WMo₂ (I4/mmm, #139), (110) slab, 4.4-Å-thick slab by SevenNet-l3i5 (machine-learned potential) → γ_surf 2.5 J m⁻²
MgZn3S4 (P3m1), (11-20) surface, 7.7 Å film by RPBE (remark: doubtful: it includes the strain energy of another functional's geometry) → γ_surf 0.3 J m⁻²
PtPdTe₄ (P2₁/c, #14), (001) slab, 9.8-Å-thick slab by GGA-PBEsol → γ_surf 0.5 J m⁻²
In₂GaP₃ (Imm2, #44), (100) slab, 6.0-Å-thick slab by PET-OMAD-S (machine-learned potential) → γ_surf 0.8 J m⁻²
Fe₃Co₃NiPd₂ (P31m, #157), (10-10) slab, 15.4-Å-thick slab by EAM (force field) → γ_surf 1.9 J m⁻²
HfZrO4 (Pc), (010) surface, 10.5 Å film by SevenNet-l3i5 (machine-learned potential) (remark: doubtful: the cells may differ in a second way, such as a distortion that only some of them made, so their differences needn't come from the stated change) → γ_surf 1.0 J m⁻²
RbO (Immm, #71), (010) slab, 11.9-Å-thick slab by GGA-PBE (remark: doubtful: it includes the strain energy of another functional's geometry) → γ_surf 0.2 J m⁻²
ScZrGa₂ (Pmmm, #47), (110) slab, 4.8-Å-thick slab by GGA-PBEsol → γ_surf 1.5 J m⁻²
ε-Cu₃Sn (Pmmn, #59), (100) slab, 6.4-Å-thick slab by GGA-PBE (remark: doubtful: it includes the strain energy of another functional's geometry) → γ_surf 1.0 J m⁻²
omega-Ti, (11-20) slab, 4.5-Å-thick slab by PW91 → γ_surf 2.0 J m⁻²; vs lab value: Ti (phase not stated): mean surface energy = 1.69 J/m² (at the melting point)
Fe3Co2 (I4/mmm), (001) surface, 14.1 Å film by PET-OMat-S (machine-learned potential) → γ_surf 2.7 J m⁻²
ScCuS₂ (P3m1, #156), (11-20) slab, 9.3-Å-thick slab by GGA-PBE (remark: doubtful: it includes the strain energy of another functional's geometry) → γ_surf 0.6 J m⁻²
PtPdSi₂ (Pmc2₁, #26), (010) slab, 12.2-Å-thick slab by GGA-PBE → γ_surf 1.9 J m⁻²
Ta₂TiC₃ (Immm, #71), (001) slab, 9.3-Å-thick slab by PET-MAD-S 1.6 (machine-learned potential) → γ_surf 3.9 J m⁻²
CoNiSi₂ (Pmm2, #25), (110) slab, 8.7-Å-thick slab by LDA (remark: doubtful: it includes the strain energy of another functional's geometry) → γ_surf 1.7 J m⁻²
GePbCSn (R3m), (11-20) surface, 8.1 Å film by PET-OMAD-S (machine-learned potential) → γ_surf 0.7 J m⁻²
B₂NP (R3m, #160), (11-20) slab, 5.8-Å-thick slab by GGA-PBEsol → γ_surf 0.2 J m⁻²
SnPb2Se2Te (Immm), (100) surface, 6.5 Å film by r²SCAN (remark: doubtful: it includes the strain energy of another functional's geometry) → γ_surf 0.4 J m⁻²
YSc₂N₃ (I4/mmm, #139), (110) slab, 4.6-Å-thick slab by GGA-PBEsol → γ_surf 1.1 J m⁻²
face-centered cubic Rh, (111) slab, 8.7-Å-thick slab by MEAM (force field) → γ_surf 2.6 J m⁻²
CsCl-type RuAl, (110) slab, 17.0-Å-thick slab by GGA-PBE → γ_surf 2.3 J m⁻²
pyrite-type ZnSe₂, (110) slab, 9.0-Å-thick slab by GGA-PBE → γ_surf 0.3 J m⁻²
TaWC (P3m1, #156), (11-20) slab, 4.6-Å-thick slab by GGA-PBEsol → γ_surf 3.7 J m⁻²
PtAu (R-3m, #166), (11-20) slab, 5.6-Å-thick slab by GGA-PBEsol → γ_surf 1.8 J m⁻²